{"formula": "CdInPS", "sg": "R3m", "case": "neutral V_Cd defect, Cd-rich", "xc": "r²SCAN+rVV10", "ΔE_f without atomic relaxation [eV]": 3.86}